{"formula": "O₅SiV₂", "sg": "Fddd", "xc": "r2SCAN+U", "percent change of axes for 1 percent of volume (a)": 0.20, "percent change of axes for 1 percent of volume (b)": 0.27, "percent change of axes for 1 percent of volume (c)": 0.53}